First-principles data

monoclinic hafnium dioxide, silver in an interstitial position, charge 0, spin 1/2, about C1 symmetry, nucleus: Hf with 7 O at 2.09 to 2.32 Å and 1 Ag at 2.57 Å, 2.57 Å from the atom with the most spin by DD-PBE0 on HSE06 geometries (remark: hardly checked against measurements for such a metal; this charge is never the stable one; the orbital term is left out, and may be large; the isotropic part lacks core polarization) -> isotropic hyperfine coupling constant of ¹⁷⁷Hf 12.4 MHz, axial part (A∥ − A_iso)/2 of the ¹⁷⁷Hf hyperfine tensor 7.07 MHz